Simulation summary

- Ba2CdSe2F2 (P-4m2): HSE06 volume 25.2 Å³ per atom
- La2As4O8BrCl (I4/mmm): PBEsol volume 14.9 Å³ per atom
- MnGaAl3 (Imma), +1.5% (001) biaxial strain: PET-OMat-S (machine-learned potential) volume 16.0 Å³ per atom
- TaWTi2C4 (C2/m): PBEsol volume 10.2 Å³ per atom